Compound, Symmetry, Case, Theory, Minimum optical phonon frequency ω_min at the Γ point (imaginary modes negative) [cm⁻¹]
Ta2HfC2Si, "I4mm, #107", on the lattice of Ta2NbC2Si, PET-MAD-S 1.6 (machine-learned potential), 81.42